Compound, System, Method, Remark, Result
amorphous In-Ga-Zn-O (In:Ga:Zn = 1:1:2), "In atom (bonded to 5 O; 2.16 Å from the defect) at an O vacancy (charge 0; the missing O was bonded to 2 In and 2 Zn; nearest metals Zn at 1.7 Å, In at 2.2 Å, In at 2.6 Å, Zn at 3.0 Å and Ga at 3.1 Å)", HSE06 on r2SCAN geometries, "such values missed their lab check, which had only other elements; a learned potential made the glass", ¹¹⁵In NQCC (C_Q) -190 MHz
"InGaZnO4 (amorphous, low density, 5.53 g/cm³)", "In atom (neighbours O at 2.14, 2.14, 2.19, 2.31 and 2.38 Å; H at 1.81 Å; nearest metal Zn at 3.17 Å; 1.81 Å from the defect) at interstitial H (charge -1; as H on metal; nearest metals In at 1.8 Å, In at 2.0 Å, In at 3.3 Å, Zn at 3.4 Å and Ga at 3.4 Å)", HSE06 on r2SCAN geometries, "such values missed their lab check, which had only other elements; a learned potential made the glass; usually not the lowest form at this charge", ¹¹⁵In NQCC (C_Q) -160 MHz; asymmetry η_Q of the quadrupole coupling tensor 0.28
amorphous In-Ga-Zn-O (In:Ga:Zn = 3:2:1), "In atom (bonded to 5 O; 3.58 Å from the defect) at an O vacancy holding two H (charge 0; as two H on metals; the missing O was bonded to 2 In, 1 Ga and 1 Zn; nearest metals Zn at 1.9 Å, Ga at 2.1 Å, In at 2.5 Å, In at 3.1 Å and In at 3.6 Å)", DFT-r2SCAN, "such values missed their lab check, which had only other elements; a learned potential made the glass", ¹¹⁵In NQCC (C_Q) 190 MHz; asymmetry η_Q of the quadrupole coupling tensor 0.68
In-Zn-O in the amorphous phase (In:Zn at. ratio 5:1), "In atom (bonded to 5 O at 2.08 to 2.25 Å), defect-free, quenched sample 1", DFT-r2SCAN, "such values missed their lab check, which had only other elements; a learned potential made the glass; the sign means little, as η is near 1", ¹¹⁵In NQCC (C_Q) 134 MHz; asymmetry η_Q of the quadrupole coupling tensor 0.95
In-Zn-O in the amorphous phase (In:Zn at. ratio 1:1), "In atom (bonded to 5 O at 2.01 to 2.38 Å), defect-free, quenched sample 2", DFT-r2SCAN, "such values missed their lab check, which had only other elements; a learned potential made the glass", ¹¹⁵In NQCC (C_Q) -384 MHz; asymmetry η_Q of the quadrupole coupling tensor 0.18
amorphous In-Ga-Zn oxide (In:Ga:Zn = 4:1:1), "In atom (neighbours O at 2.03, 2.06, 2.06 and 2.11 Å; nearest metal Zn at 3.15 Å; 2.37 Å from the defect) at an O vacancy (charge +2; the missing O was bonded to 3 In and 1 Ga; nearest metals In at 2.2 Å, In at 2.4 Å, Ga at 2.6 Å, In at 2.8 Å and In at 3.8 Å)", DFT-r2SCAN, "such values missed their lab check, which had only other elements; a learned potential made the glass; the sign means little, as η is near 1", ¹¹⁵In NQCC (C_Q) -204 MHz; asymmetry η_Q of the quadrupole coupling tensor 1
amorphous In-Ga-Zn-O (In:Ga:Zn = 1:1:4), "In atom (bonded to 5 O; 3.82 Å from the defect) at an O vacancy (charge 0; the missing O was bonded to 4 Zn; nearest metals Zn at 1.5 Å, Zn at 1.8 Å, Zn at 1.9 Å, Zn at 2.8 Å and Zn at 3.3 Å)", LAK on r2SCAN geometries, "such values missed their lab check, which had only other elements; a learned potential made the glass", ¹¹⁵In NQCC (C_Q) 244 MHz
amorphous In-Ga-Zn-O (In:Ga:Zn = 4:2:3), "In atom (bonded to 6 O at 2.13 to 2.27 Å), defect-free, quenched sample 1", LAK on r2SCAN geometries, "such values missed their lab check, which had only other elements; a learned potential made the glass", ¹¹⁵In NQCC (C_Q) -118 MHz
amorphous In-Ga-Zn-O (In:Ga:Zn = 2:2:1), "In atom (bonded to 6 O at 2.08 to 2.47 Å), defect-free, quenched sample 1", r2SCAN with semicore states, "such values missed their lab check, which had only other elements; a learned potential made the glass", ¹¹⁵In NQCC (C_Q) -205 MHz
In-Ga-O in the amorphous phase (In:Ga at. ratio 1:1), "In atom (bonded to 5 O; 3.58 Å from the defect) at an O vacancy (charge 0; the missing O was bonded to 3 Ga; nearest metals Ga at 1.5 Å, Ga at 1.7 Å, Ga at 2.5 Å, In at 3.0 Å and Ga at 3.3 Å)", HSE06 on r2SCAN geometries, "such values missed their lab check, which had only other elements; a learned potential made the glass", ¹¹⁵In NQCC (C_Q) 73 MHz
In-Zn-O in the amorphous phase (In:Zn at. ratio 1:2), "In atom (bonded to 5 O at 2.09 to 2.23 Å), defect-free, quenched sample 2", LAK on r2SCAN geometries, "such values missed their lab check, which had only other elements; a learned potential made the glass", ¹¹⁵In NQCC (C_Q) 192 MHz
amorphous In-Ga-Zn oxide (In:Ga:Zn = 1:2:1), "In atom (bonded to 5 O; 3.63 Å from the defect) at an O vacancy holding two H (charge 0; as two H on metals; the missing O was bonded to 1 In, 2 Ga and 1 Zn; nearest metals Ga at 1.8 Å, Ga at 2.1 Å, In at 2.1 Å, Zn at 2.6 Å and Zn at 3.6 Å)", DFT-r2SCAN, "such values missed their lab check, which had only other elements; a learned potential made the glass", ¹¹⁵In NQCC (C_Q) 245 MHz; asymmetry η_Q of the quadrupole coupling tensor 0.78